Computed values

According to r²SCAN on r²SCAN+rVV10 geometries, a Si atom (in C6H16NSi; bonded to 2 H and N, and to 2 O of the surface) of reacted SiH3(NiPr2) (split into C6H16NSi (on Ga and O) and H (on Ga)) on bare β-Ga2O3(010) (coverage 0.73 per nm²) (remark: the surface is metastable, as it has a lower form; other products may be lower) has a Bader charge of Si (ground state) of 2.89 e, a Bader charge of Si (with the core hole, counting its charge) of 2.39 e and an adsorbate's gain of Bader electrons with the core hole (which overstates the charge transfer) of 0.49.
At the r²SCAN on r²SCAN+rVV10 geometries level, a Si atom (in C2H7NSi; bonded to H and N, and to 2 O of the surface) of the adsorbed product of the step O-H* + O-SiH(NMe2)2* → (O)2SiH(NMe2)* + HNMe2 (earlier: SiH(NMe2)3 binds at O-H and loses NMe2 as HNMe2) on hydroxylated α-Al2O3(0001), with 15.3 bridging OH per nm² (coverage 0.73 per nm²) (remark: the product may have lower forms) shows a Bader charge of Si (ground state) of 3.04 e, a Bader charge of Si (with the core hole, counting its charge) of 2.90 e and an adsorbate's gain of Bader electrons with the core hole (which overstates the charge transfer) of 0.48.
According to r²SCAN on r²SCAN+rVV10 geometries, a Si atom (in H5O3Si2; bonded to H, O and Si, and to O of the surface) of the adsorbed product of the step O-SiH2(SiH3)* + O3 → O-SiH(SiH3)(OOOH)* (earlier: Si3H8 binds at O-H and loses SiH3 as SiH4) on hydroxylated α-cristobalite SiO2(101) (single silanols, 4.9 OH/nm²) (at a coverage of 0.61/nm²) (remark: the product may have lower forms) has a Bader charge of Si (ground state) of 2.10 e, a Bader charge of Si (with the core hole, counting its charge) of 1.74 e and an adsorbate's gain of Bader electrons with the core hole (which overstates the charge transfer) of 0.22.
According to r²SCAN on r²SCAN+rVV10 geometries, a surface Si atom (bonded to 3 Si, and to Mo of the adsorbate; 1.2 Å below the adsorbate-free surface's top heavy atom) beside reacted MoO2Cl2 (split into ClMoO2 (on Si) and Cl (on Si)) on bare Si(111), with adatoms and rest atoms (2×2) (coverage 0.65 per nm²) (remark: the real surface's full reconstruction is left out; other products may be lower) has a Bader charge of Si (ground state) of 0.20 e.
According to r²SCAN on r²SCAN+rVV10 geometries, a surface Si atom (bonded to 4 Ni, and to C and Co of the adsorbate; 0.2 Å above the adsorbate-free surface's top heavy atom) beside intact adsorbed CoCp(CO)2 on clean (010)-oriented NiSi surface (Pnma convention, b shorter than a and c) (at a coverage of 0.89/nm²) (remark: the thin slab distorts; the surface is metastable, as it has a lower form; partly dissociated, with a bond stretched by over 18%) has a Bader charge of Si (ground state) of 0.72 e and a Bader charge of Si (with the core hole, counting its charge) of -0.10 e.
According to r²SCAN on r²SCAN+rVV10 geometries, a Si atom (bonded to 2 H and 2 Cl, and to 2 N of the surface) of intact adsorbed SiH2Cl2 on NH2/NH-terminated β-Si3N4(10-10) with 4.5 NH2 nm⁻² and 4.5 NH nm⁻² (at a coverage of 0.76/nm²) has a Bader charge of Si (ground state) of 2.80 e, a Bader charge of Si (with the core hole, counting its charge) of 2.08 e and an adsorbate's gain of Bader electrons with the core hole (which overstates the charge transfer) of 0.46.
According to r²SCAN on r²SCAN+rVV10 geometries, a Si atom (in C8H21N2Si; bonded to H and 2 N, and to O of the surface) of reacted SiH2(NHtBu)2 (split into C8H21N2Si (on O) and H (on Mo)) on Mo(110), with half a layer of O in threefold hollows (2×1) (coverage 0.55 per nm²) (remark: other products may be lower) has a Bader charge of Si (ground state) of 2.99 e, a Bader charge of Si (with the core hole, counting its charge) of 2.77 e and an adsorbate's gain of Bader electrons with the core hole (which overstates the charge transfer) of 0.43.
According to r²SCAN, Be on the Si site paired with N on the C site in 4H-SiC (4H polytype, charge -1, on the Si site with 4 C at 1.89 to 1.90 Å and the C site with 4 Si at 1.88 to 1.90 Å, atom: Si with 1 N at 1.82 Å and 3 C at 1.88 to 1.89 Å, 1.8 Å from the defect) has a Bader charge of Si (ground state) of 2.79 e and a change in the Bader charge of Si (from the perfect crystal) of 0.05 e.